Within PBEsol, neutral interstitial O in Fe4CoAl5 (P4/mmm) (40-atom cell, from the pure elements) is found to have a formation energy E_f of -0.87 eV.

A neutral Se vacancy in CaSeO4 (I41/a) (24-atom cell, from the pure elements) was studied in PBEsol, where its formation energy E_f equals 6.16 eV.

Within AM05, a neutral S monovacancy in PdGeS (Pca21) (24-atom cell, from the pure elements) (remark: doubtful: it includes the strain energy of another functional's geometry) is found to have a formation energy E_f of 2.20 eV.

Within rev-vdW-DF2, the neutral Ge self-interstitial in SnGeSi4 (P-3m1) (36-atom cell, from the pure elements) (remark: doubtful: it includes the strain energy of another functional's geometry) is found to have a formation energy E_f of 3.01 eV.

A neutral Kr interstitial in ZrPd12Bi3 (P4/mmm) (32-atom cell, from the pure elements) was studied in HSE06 (remark: doubtful: it includes the strain energy of another functional's geometry), where its formation energy E_f equals 6.18 eV.

Within rev-vdW-DF2, neutral antisite S on the Sb sublattice (next to 3 S and 3 Te) in Ge2Sb4S3Te5 (Cm) (42-atom cell, from the pure elements) (remark: doubtful: it includes the strain energy of another functional's geometry) is found to have a formation energy E_f of 1.34 eV.

Within SCAN, a neutral Ge monovacancy (site 3 of 3) in Ba2MgAl3Ge4 (P-4m2) (30-atom cell, from the pure elements) (remark: doubtful: it includes the strain energy of another functional's geometry) is found to have a formation energy E_f of 2.22 eV.

A neutral O monovacancy in Ba2CePtO6 (Fm-3m) (40-atom cell, from the pure elements) was studied in r2SCAN, where its formation energy E_f equals 3.16 eV.

A neutral Cd-on-Zr antisite in CdZrF6 (Fm-3m) (32-atom cell, from the pure elements) was studied in PBEsol, where its formation energy E_f equals 13.58 eV.

Neutral antisite Cu on the Pt sublattice (site 3 of 3) in Ca2Pt4CuSi3 (P-4m2) (30-atom cell, from the pure elements) was studied in r2SCAN, where its formation energy E_f equals 1.48 eV.

Within r2SCAN+rVV10, a neutral Fe-on-Pt antisite (next to 6 Fe and 6 Ni) in Fe4Pt3Ni5 (Amm2) (24-atom cell, from the pure elements) is found to have a formation energy E_f of 0.94 eV.

Neutral antisite Au on the Pd sublattice (site 2 of 2) in Pd3AuTe8 (C2/m) (36-atom cell, from the pure elements) was studied in r2SCAN (remark: doubtful: the cell, or its vacuum, may be too small for this result), where its formation energy E_f equals 0.80 eV.

A neutral As monovacancy in In7P2As2Sb3 (I-4m2) (28-atom cell, from the pure elements) was studied in r2SCAN+SOC (remark: doubtful: it includes the strain energy of another functional's geometry), where its formation energy E_f equals 2.25 eV.

Within PBEsol, a neutral Ir vacancy (site 3 of 3) in Ir3NiSi2 (P-4m2) (24-atom cell, from the pure elements) is found to have a formation energy E_f of 1.87 eV.

Within r2SCAN, a neutral Sc vacancy (8-fold site) in Sc6Zn5Si (Cmmm) (36-atom cell, from the pure elements) is found to have a formation energy E_f of 2.21 eV.

A neutral Nb vacancy (site 1 of 5) in Nb5MoC3N3 (P3m1) (48-atom cell, from the pure elements) was studied in r2SCAN, where its formation energy E_f equals 3.14 eV.

A neutral Au monovacancy (next to 8 Au, 3 Ti and 1 Zr) in ZrTiAu6 (C2/m) (32-atom cell, from the pure elements) was studied in PET-OMAD-S (machine-learned potential), where its formation energy E_f equals 1.26 eV.

Within LDA, neutral antisite Sc on the S sublattice in ScZrS (P4/nmm) (24-atom cell, from the pure elements) (remark: doubtful: it includes the strain energy of another functional's geometry) is found to have a formation energy E_f of 5.49 eV.

A neutral K monovacancy in K2BaTa3O9 (P-3m1) (30-atom cell, from the pure elements) was studied in PBEsol, where its formation energy E_f equals 1.79 eV.

A neutral Ga monovacancy (site 6 of 6) in Ga6Al2N5P3 (Pm) (32-atom cell, from the pure elements) was studied in MACE-MPA-0 (machine-learned potential), where its formation energy E_f equals 2.16 eV.

A neutral Pt monovacancy in MgPt2Si2 (C2/m) (30-atom cell, from the pure elements) was studied in r2SCAN+SOC (remark: doubtful: it includes the strain energy of another functional's geometry), where its formation energy E_f equals 2.44 eV.

Within SevenNet-l3i5 (machine-learned potential), a neutral Se vacancy (site 3 of 7) in TaSn3SSe7 (Pm) (24-atom cell, from the pure elements) (remark: doubtful: it includes the strain energy of another functional's geometry) is found to have a formation energy E_f of 0.90 eV.

A neutral C monovacancy (next to 6 Zr) in Hf3Zr3C2N4 (P3m1) (36-atom cell, from the pure elements) was studied in r2SCAN, where its formation energy E_f equals 1.96 eV.

The neutral In self-interstitial in InBi4Se7 (P-3m1) (36-atom cell, from the pure elements) was studied in LDA (remark: doubtful: it includes the strain energy of another functional's geometry), where its formation energy E_f equals -0.06 eV.